NaNbO$_3$ (space group #161) was studied in r2SCAN+rVV10, where its magnetic moment equals 0.0 μB/atom.
CoZn$_3$ (space group #194) was studied in r2SCAN+rVV10, where its magnetic moment equals 0.0 μB/atom.